Computed values

| formula | case | method | remark | result |
|---|---|---|---|---|
| TiN(100) (clean surface) | reaction Ru(tmm)(CO)3 → Ru(tmm)(CO)2* + CO* (Ru(tmm)(CO)3 = tricarbonyl(trimethylenemethane)ruthenium) at a full inhibitor layer of phenylphosphonic acid (bound by PhPO3H2 → PC6H6O3* + ½ H2; 4.5 per nm²), surface cell area 1.78 nm² | rev-vdW-DF2//r2SCAN+rVV10 | not checked against measurements; from a constrained structure, not a true saddle | ΔE_TS (vs. separated reactants) 4.28 eV; increase in TS energy caused by the inhibitor, relative to the uninhibited surface, each at its best site 4.58 eV |
| bare Cu(111) | tricarbonyl(1,3-cyclohexadiene)ruthenium adsorbed on a full inhibitor layer of acetylacetone (enol) (bound by Hacac → C5H7O2* + ½ H2; 2.7 per nm²), less one molecule per cell,, 1.48 nm² cell, gas at 10 Pa | transition-state theory on optB88-vdW//r2SCAN+rVV10 | not checked against measurements; the inhibitors move aside, over an unknown barrier; with estimated vibrations | log10 of the equilibrium fractional coverage of the molecular (non-dissociated) precursor state at 250 °C, ignoring its reactions -2.7 |
| a-HfO2 (6.7 OH/nm²) | (cyclopentadienyl)tris(dimethylamido)zirconium adsorbed on a full inhibitor layer of aniline (bound by aniline + OH* → C6H6N* + H2O; 4.2 per nm²), 10 Pa gas pressure, 1.19 nm² cell | transition-state theory on r2SCAN+rVV10 | not checked against measurements; one patch of a glass that a learned potential made; with estimated vibrations | log10 of the equilibrium fractional coverage of the molecular (non-dissociated) precursor state at 250 °C, ignoring its reactions -8.8 |
| bare WC(0001), ending in W | HfCl4 adsorbed on a full inhibitor layer of aniline (bound by aniline → C6H6N* + ½ H2; 3.4 per nm²), 0.88 nm² cell | rev-vdW-DF2//r2SCAN+rVV10 | not checked against measurements; the layer has a lower form | adsorption energy for molecular (undissociated) adsorption, negative if favorable -0.80 eV |
| a-SiO2 (4.1 OH/nm²) | reaction O-H* + Ru(EtCp)(NC4H4) → O-Ru(EtCp)* + pyrrole (Ru(EtCp)(NC4H4) = (ethylcyclopentadienyl)(pyrrolyl)ruthenium) at a full inhibitor layer of (dimethylamino)trimethylsilane (bound by SiMe3(NMe2) + H* → SiC3H9* + C2H7N; 2.8 per nm²), less one molecule per cell,, 10 Pa gas pressure, 1.45 nm² cell | transition-state theory on rev-vdW-DF2//r2SCAN+rVV10 | not checked against measurements; one patch of a glass that a learned potential made; the slab has a lower form; with estimated vibrations | Arrhenius-form activation energy for release of the gaseous product from the surface at 250 °C 1.03 eV; log10 k_des (k_des in s⁻¹) for the gaseous product at 250 °C 7.8 |
| clean (0001) facet of Ru | bis(cyclopentadienyl)cobalt adsorbed on a full inhibitor layer of bis(dimethylamino)dimethylsilane (bound by SiMe2(NMe2)2 → SiC6H17N2* + ½ H2; 1.9 per nm²), less one molecule per cell,, surface cell area 1.57 nm² | transition-state theory on rev-vdW-DF2//r2SCAN+rVV10 | not checked against measurements; with estimated vibrations | activation energy for molecular desorption from the Arrhenius equation at 250 °C 1.14 eV; common logarithm of k_des in s⁻¹ for the molecularly adsorbed species leaving intact at 150 °C 4.3; common logarithm of k_des in s⁻¹ for the molecularly adsorbed species leaving intact at 250 °C 6.9; common logarithm of k_des in s⁻¹ for the molecularly adsorbed species leaving intact at 350 °C 8.6 |
| amorphous MoO3 with 4.1 OH per nm² (a model of molybdenum's native oxide), carrying the product of O-H* + Ru(tmm)(CO)3 → O-Ru(CO)3(tmm·H)* | reaction Ru(CO)3(tmm·H)* + H2 → Ru(CO)2(tmm·H)(H2)* + CO, surface cell area 1.46 nm² | r2SCAN+rVV10 | one patch of a glass that a learned potential made | d_TS(Ru–H) of the bond formed in the reaction 2.71 Å; Ru–C separation at the saddle point for the bond that breaks 3.46 Å; minimum possible magnitude of the transition state's imaginary frequency 97 cm^-1; zero-point vibrational energy (ZPVE) correction to the transition-state energy vs separated reactants 0.01 eV |
| clean (110) facet of W | reaction [C4H9S]* + W(CO)6 → [C4H9S]W(CO)5* + CO at a full inhibitor layer of butanethiol (bound by BuSH → C4H9S* + ½ H2; 6.1 per nm²), surface cell area 1.48 nm² | r2SCAN+rVV10 | not checked against measurements; a higher saddle may lie on the way; from a constrained structure, not a true saddle; the true top may be higher | ΔE_TS (vs. separated reactants) 2.54 eV; activation barrier from the adsorbed state 2.86 eV |
| W native oxide, modeled as a-WO3 with 4.1 OH/nm² | reaction MoCl5 → MoCl4* + Cl* at a full inhibitor layer of ethanol (bound by EtOH + OH* → C2H5O* + H2O; 3.4 per nm²), surface cell area 1.46 nm² | r2SCAN+rVV10 | not checked against measurements; one patch of a glass that a learned potential made | ΔE_TS (vs. separated reactants) -0.89 eV; activation barrier from the adsorbed state 0.20 eV; increase in TS energy caused by the inhibitor, relative to the uninhibited surface, each at its best site -0.15 eV; ΔE_r for forming the adsorbed products from the non-interacting reactants -1.16 eV |
| wurtzite CoO(0001) with 5.7 bridging OH per nm² (a model of cobalt's native oxide), carrying the product of MoOF4 → MoOF3* + F* | reaction MoOF3* + H2 → MoHOF2* + HF, surface cell area 1.40 nm² | rev-vdW-DF2//r2SCAN+rVV10 | not checked against measurements; the precursor's own reaction is doubtful; this method nearly closes the oxide's gap | reaction energy from the separated reactants to the separated products 1.49 eV; annealed-surface reaction energy, separated reactants to separated products 1.13 eV |
| disordered RuO2 layer on Ru(0001), with 3.8 OH per nm² (a model of ruthenium's native oxide) | full inhibitor layer of butylphosphonic acid (bound by BuPO3H2 + OH* → PC4H10O3* + H2O), 1.57 nm² slab cell, inhibitor loading 3.8 molecules/nm² | r2SCAN+rVV10 | one patch of a glass that a learned potential made; sensitive to the site; some protons have moved | mean oxygen-ruthenium bond length to the surface 2.10 Å; mean net Bader charge of the largest adsorbed fragment per molecule -0.51 e; change in cell dipole moment relative to the uninhibited surface, positive with the positive end outward 0.41 e Å |
| Mo(110) with a (2×1) overlayer of 0.5 ML O in threefold hollow sites | tricarbonyl(trimethylenemethane)ruthenium adsorbed on a full inhibitor layer of butanethiol (bound by BuSH → C4H9S* + ½ H2; 5.0 per nm²), less one molecule per cell,, 10 Pa gas pressure, 1.82 nm² cell | transition-state theory on optB88-vdW//r2SCAN+rVV10 | not checked against measurements; the reference layer relaxed to a lower form; with estimated vibrations | log10 of the equilibrium fractional coverage of the molecular (non-dissociated) precursor state at 250 °C, ignoring its reactions -8.4 |
| bare β-Mo2N(001) | tetrakis(dimethylamido)hafnium adsorbed, 10 Pa gas pressure, 1.44 nm² cell | transition-state theory on r2SCAN+rVV10 | not checked against measurements; r2SCAN+rVV10's magnetism here may be an artefact; the slab has a lower form | log10 of the equilibrium fractional coverage of the molecular (non-dissociated) precursor state at 250 °C, ignoring its reactions 0.0 |
| amorphous Al2O3 with 7.2 OH per nm² | H2 adsorbed on a full inhibitor layer of 1-octanethiol (bound by OctSH + OH* → C8H17S* + H2O; 4.5 per nm²), 1.11 nm² cell, gas at 10 Pa | transition-state theory on optB88-vdW//r2SCAN+rVV10 | r2SCAN+rVV10 missed its lab check on layers' densities and losses; one patch of a glass that a learned potential made; the slab has a lower form | log10 of the equilibrium fractional coverage of the molecular (non-dissociated) precursor state at 250 °C, ignoring its reactions -8.9 |
| clean (0001) facet of Co | H2 adsorbed on a full inhibitor layer of acetic acid (bound by AcOH → C2H3O2* + ½ H2; 6.8 per nm²), surface cell area 1.47 nm² | RPBE//r2SCAN+rVV10 | r2SCAN+rVV10 missed its lab check on layers' densities and losses; includes a rearrangement of the surface | adsorption energy for molecular (undissociated) adsorption, negative if favorable 0.55 eV |
| amorphous Si3N4 with 4.3 NH2 and 4.3 NH per nm², carrying the product of CoCp(CO)2 → Co(C5H5)(CO)* + CO | H2 adsorbed, surface cell area 1.16 nm² | rev-vdW-DF2//r2SCAN+rVV10 | not checked against measurements; one patch of a glass that a learned potential made; the precursor's own reaction is doubtful; the slab has a lower form | adsorption energy for molecular (undissociated) adsorption, negative if favorable -0.10 eV |